Computed values

* bare (0001)-oriented β-Si₃N₄ surface, surface Si atom (bonded to 3 N, and to C of the adsorbate; 0.2 Å below the adsorbate-free surface's top heavy atom) beside intact adsorbed GaEt3, adsorbed at a surface density of 0.67 × 10¹⁴ per cm²: r2SCAN+rVV10 (remark: the surface is metastable, as it has a lower form; partly dissociated, with a bond stretched by over 18%; at best metastable, as a reacted form is lower) min. Si-N bond distance 1.63 angstrom, Si-N bond length (max) 1.83 angstrom, Si(surface)-C(adsorbate) bond distance 1.89 angstrom